DFT results

formula & space group & case & method & volume per atom [Å^3/atom] \\
\hline
Ta$_2$HfTe$_6$ & C2/m & - & r2SCAN+D3(BJ) & 28.0 \\
scheelite SrWO4 & I41/a & +1.5% uniaxial strain along [110] & HSE06 & 15.0 \\